Computed values

NiFe2O4 (I212121) by r2SCAN+U -> K0 192 GPa; vs measured: NiFe2O4 (Fd-3m): bulk modulus 198.2 GPa
Cu3Pd(P2O7)2 (P-1) by r2SCAN+rVV10 -> K0 65 GPa
tetragonal potassium manganese oxide KMnO₂ (I4̄2d, No. 122) by DFT-r2SCAN -> K0 65 GPa
trigonal V-Cr-Ga-Al compound V₂Cr₂GaAl (P3m1, No. 156) by DFT-r2SCAN -> K0 114 GPa